First-principles data

Calculations on La4AgIn3 (space group P4/mmm, #123) with r2SCAN (remark: metallic, and in good metals electrons carry most of the heat) yield a Pugh's ductility index (B/G) of 2.31, a v_l of 3.38 km/s, a shear sound velocity of 1.77 km/s, a Debye sound velocity v_D of 1.98 km/s, a Debye temperature T_D of 190 K and a minimum phonon thermal conductivity of 0.40 W m-1 K-1.

With r2SCAN, we obtain for Zr2CuAs (space group P21/m) an average Zr Bader charge of 1.41 e, an average Cu Bader charge of -1.24 e and an average As Bader charge of -1.58 e.